* Co3Sr on amorphous Al2O3: r2SCAN with HSE06 band edges (remark: a learned potential made the glass; doubtful) hole barrier 5.097 eV
* film of tetragonal BaNb7O9(001) on β-PbF2(111): r2SCAN+rVV10 with HSE06 band edges (remark: this method failed a lab check: a barrier's change between two metals on one substrate) hole barrier 4.67 eV
* crystalline NbPt electrode on a-Al2O3: r2SCAN with HSE06 band edges (remark: a learned potential made the glass; doubtful) hole barrier 4.085 eV
* crystalline MoZrC2 electrode on a-ZrO2, with 2 O/nm² at the interface: r2SCAN with HSE06 band edges (remark: a learned potential made the glass; doubtful) hole barrier 4.113 eV
* RuW electrode on a-ZrO2: r2SCAN with HSE06 band edges (remark: a learned potential made the glass; doubtful) hole barrier 3.722 eV
* BeTc electrode on a-HfO2: r2SCAN with HSE06 band edges (remark: a learned potential made the glass; doubtful) hole barrier 3.951 eV
* crystalline Ta3HfN4 electrode on a-HfO2, with 7 O/nm² at the interface: r2SCAN with HSE06 band edges (remark: a learned potential made the glass; doubtful) hole barrier 3.178 eV
* film of cubic LiZn(100) on orthorhombic palladium diselenide (001): r2SCAN+rVV10 with HSE06 band edges (remark: this method failed a lab check: a barrier's change between two metals on one substrate) hole barrier 0.19 eV
* crystalline PdRu on amorphous HfO2 with 2 O/nm² between them: r2SCAN with HSE06 band edges (remark: a learned potential made the glass; doubtful) hole barrier 2.745 eV
* bismuth(0001) contact to bismuth oxyiodide monolayer: r2SCAN+rVV10 with HSE06 band edges (remark: this method failed a lab check: a barrier's change between two contacts, against spectra) hole barrier 2.384 eV
* Ni3Ru electrode on a-HfSiO4: r2SCAN with HSE06 band edges (remark: a learned potential made the glass; doubtful) hole barrier 4.11 eV
* amorphous Ti0.8Hf0.2O2 on GaN: r2SCAN with hybrid band edges (remark: a learned potential made the glass) hole barrier 0.816 eV
* crystalline AlNb electrode on a-Al2O3, with 7 O/nm² at the interface: r2SCAN with HSE06 band edges (remark: a learned potential made the glass; doubtful) hole barrier 4.257 eV
* Nb3Pd electrode on a-Al2O3: r2SCAN with HSE06 band edges (remark: a learned potential made the glass; doubtful) hole barrier 4.272 eV
* largely disordered RuZr electrode on a-Al2O3, with 4.5 O/nm² at the interface: r2SCAN with HSE06 band edges (remark: a learned potential made the glass; doubtful) hole barrier 4.657 eV
* crystalline Ti3ZrC4 electrode on a-Al2O3, with 7 O/nm² at the interface: r2SCAN with HSE06 band edges (remark: a learned potential made the glass; doubtful) hole barrier 4.203 eV
* crystalline NbTaC2 electrode on a-Al2O3, with 7 O/nm² at the interface: r2SCAN with HSE06 band edges (remark: a learned potential made the glass; doubtful) hole barrier 3.629 eV
* Sc3La electrode on a-Al2O3: r2SCAN with HSE06 band edges (remark: a learned potential made the glass; doubtful) hole barrier 4.949 eV
* crystalline W3HfC4 electrode on a-Al2O3, with 4.5 O/nm² at the interface: r2SCAN with HSE06 band edges (remark: a learned potential made the glass; doubtful) hole barrier 4.022 eV
* crystalline HfTiC2 electrode on a-HfO2, with 2 O/nm² at the interface: r2SCAN with HSE06 band edges (remark: a learned potential made the glass; doubtful) hole barrier 4.399 eV
* largely disordered AlPb electrode on a-ZrO2, with 2 O/nm² at the interface: r2SCAN with HSE06 band edges (remark: a learned potential made the glass; doubtful) hole barrier 4.085 eV
* aluminum electrode on a-SiO2: r2SCAN with HSE06 band edges (remark: a learned potential made the glass; doubtful) hole barrier 5.33 eV
* Sr3Ba electrode on a-HfSiO4: r2SCAN with HSE06 band edges (remark: a learned potential made the glass; doubtful) hole barrier 5.19 eV
* amorphous Si0.9Zr0.1O1.22N0.52 on 4H-SiC: r2SCAN with hybrid band edges (remark: a learned potential made the glass) hole barrier 1.278 eV